First-principles data

tetragonal SrTiO3(001) with a SrO top layer, initially bare, after 14.9 HCl per nm² are adsorbed, A = 1.21 nm² per surface cell by r2SCAN+rVV10 (remark: a lower structure may exist; a rebuilt layer, which a real surface needn't reach; from a provisional projection) → average Sr-O back-bond ICOHP before surface modification (bonds that stay intact, surface Sr that receives 3 added Cl) -0.62 eV, back-bond strength as mean ICOHP after modification, intact Sr–O bonds of surface Sr bonded to 3 added Cl -0.56 eV
bixbyite-type Y2O3(111) with 9.3 HCl per nm² adsorbed on the clean surface, A = 1.94 nm² per surface cell by r2SCAN+rVV10 (remark: a rebuilt layer, which a real surface needn't reach; from a provisional projection) → average Y-O back-bond ICOHP before surface modification (bonds that stay intact, surface Y that receives 3 added Cl) -3.83 eV, back-bond strength as mean ICOHP after modification, intact Y–O bonds of surface Y bonded to 3 added Cl -3.50 eV